DFT results

At the LAK on r2SCAN geometries level, an O atom (bonded to 2 In and 2 Zn; 3.65 Å from the defect) at interstitial H (charge +1; as a hydroxyl; nearest metals In at 2.7 Å, Zn at 2.8 Å, In at 2.8 Å, In at 3.1 Å and In at 3.1 Å) in amorphous InGaZnO4 (cooled at 270 K/ps) (remark: such values missed their lab check; a learned potential made the glass; includes a lasting rearrangement of the glass; the sign means little, as η is near 1) shows a quadrupole coupling C_Q of ¹⁷O of 3.33 MHz.

At the r2SCAN level, an O atom (bonded to 1 Ga and 3 Zn; 2.79 Å from the defect) at an O vacancy holding two H (charge +2; as one H on metal and a hydroxyl; the missing O was bonded to 1 Ga and 3 Zn; nearest metals Ga at 1.7 Å, Zn at 2.0 Å, Zn at 2.1 Å, Zn at 2.4 Å and Ga at 3.3 Å) in amorphous indium gallium zinc oxide with an atomic ratio of In:Ga:Zn = 1:3:6 (remark: such values missed their lab check; a learned potential made the glass; includes a lasting rearrangement of the glass) shows a quadrupole coupling C_Q of ¹⁷O of -2.26 MHz and a field-gradient asymmetry η of 0.18.

At the HSE06 on r2SCAN geometries level, an O atom (neighbours In at 2.13 Å (which has 5 O), In at 2.22 Å (5 O), In at 2.25 Å (5 O), In at 2.31 Å (6 O); 2.76 Å from the defect) at an O vacancy (charge +2; the missing O was bonded to 3 In; nearest metals In at 2.2 Å, In at 2.2 Å, In at 2.8 Å, In at 3.3 Å and In at 3.6 Å) in amorphous InZnO_x (In/Zn = 2/1) (remark: such values missed their lab check; a learned potential made the glass; includes a lasting rearrangement of the glass) shows a quadrupole coupling C_Q of ¹⁷O of 2.82 MHz and a field-gradient asymmetry η of 0.83.

At the r2SCAN level, an O atom (bonded to 4 In at 2.14 to 2.21 Å) in amorphous InGaO_x (In/Ga = 3/1) (defect-free, quenched sample 2) (remark: such values missed their lab check; a learned potential made the glass; the sign means little, as η is near 1) shows a quadrupole coupling C_Q of ¹⁷O of 2.14 MHz and a field-gradient asymmetry η of 0.97.

At the LAK on r2SCAN geometries level, an O atom (bonded to 2 In and 1 Ga; 2.77 Å from the defect) at an O vacancy holding one H (charge +1; as H on metal; the missing O was bonded to 3 In; nearest metals In at 1.8 Å, In at 2.2 Å, In at 2.3 Å, In at 3.2 Å and In at 3.6 Å) in amorphous indium gallium zinc oxide with an atomic ratio of In:Ga:Zn = 10:1:1 (remark: such values missed their lab check; a learned potential made the glass) shows a quadrupole coupling C_Q of ¹⁷O of 5.32 MHz.

At the LAK on r2SCAN geometries level, an O atom (bonded to 3 In and 1 Ga; 3.45 Å from the defect) at interstitial H (charge +1; as a hydroxyl; nearest metals Ga at 2.4 Å, In at 2.6 Å, Ga at 2.9 Å, In at 3.0 Å and In at 3.2 Å) in amorphous InGaO_x (In/Ga = 1/1) (remark: such values missed their lab check; a learned potential made the glass) shows a quadrupole coupling C_Q of ¹⁷O of -2.14 MHz.

According to LAK on r2SCAN geometries, an O atom (bonded to 3 In and 1 Zn; 3.74 Å from the defect) at an O vacancy (charge 0; the missing O was bonded to 2 In and 3 Zn; nearest metals Zn at 1.7 Å, In at 2.0 Å, Zn at 2.2 Å, Zn at 2.6 Å and In at 2.6 Å) in amorphous InZnO_x (In/Zn = 1/1) (remark: such values missed their lab check; a learned potential made the glass; the sign means little, as η is near 1) has a quadrupole coupling C_Q of ¹⁷O of 2.27 MHz.

According to r2SCAN, an O atom (bonded to 2 Ga and 1 Zn; 2.83 Å from the defect) at interstitial H (charge +1; as a hydroxyl; nearest metals Ga at 2.4 Å, In at 2.5 Å, Zn at 2.8 Å, Ga at 2.9 Å and In at 3.4 Å) in amorphous In-Ga-Zn oxide (In:Ga:Zn = 2:2:1) (remark: such values missed their lab check; a learned potential made the glass) has a quadrupole coupling C_Q of ¹⁷O of 3.76 MHz and a field-gradient asymmetry η of 0.78.

At the r2SCAN level, an O atom (bonded to 3 In and 1 Zn; 2.80 Å from the defect) at interstitial H (charge +1; as a hydroxyl; nearest metals Ga at 2.5 Å, Zn at 2.5 Å, Zn at 2.6 Å, Zn at 2.7 Å and In at 2.8 Å) in amorphous indium gallium zinc oxide with an atomic ratio of In:Ga:Zn = 1:1:4 (remark: such values missed their lab check; a learned potential made the glass) shows a quadrupole coupling C_Q of ¹⁷O of -2.36 MHz and a field-gradient asymmetry η of 0.74.

According to r2SCAN, an O atom (bonded to 3 In and 1 Ga; 3.86 Å from the defect) (the lower in coupling of 2 such) at interstitial H (charge -1; as a hydroxyl; nearest metals Ga at 2.3 Å, In at 2.6 Å, Ga at 2.7 Å, In at 3.0 Å and Ga at 3.5 Å) in amorphous InGaO_x (In/Ga = 2/1) (remark: such values missed their lab check; a learned potential made the glass; it may ionize in a larger cell; metals trap two of the electrons, and in HSE06 such forms are almost never as stable as charge +1; includes a lasting rearrangement of the glass) has a quadrupole coupling C_Q of ¹⁷O of -2.11 MHz and a field-gradient asymmetry η of 0.39.

According to LAK on r2SCAN geometries, an O atom (bonded to 2 In and 2 Zn; 3.73 Å from the defect) at interstitial H (charge +1; as a hydroxyl; nearest metals Zn at 2.3 Å, In at 2.4 Å, In at 2.5 Å, Zn at 2.6 Å and In at 3.0 Å) in amorphous In-Ga-Zn oxide (In:Ga:Zn = 5:1:6) (remark: such values missed their lab check; a learned potential made the glass) has a quadrupole coupling C_Q of ¹⁷O of 2.62 MHz.

At the LAK on r2SCAN geometries level, an O atom (bonded to 3 In and 1 Ga; 3.85 Å from the defect) at interstitial H (charge -1; as a hydroxyl; nearest metals Zn at 2.5 Å, Zn at 2.5 Å, In at 2.6 Å, In at 2.9 Å and In at 3.0 Å) in amorphous In-Ga-Zn oxide (In:Ga:Zn = 4:2:3) (remark: such values missed their lab check; a learned potential made the glass; it may ionize in a larger cell; metals trap two of the electrons, and in HSE06 such forms are almost never as stable as charge +1) shows a quadrupole coupling C_Q of ¹⁷O of 2.52 MHz.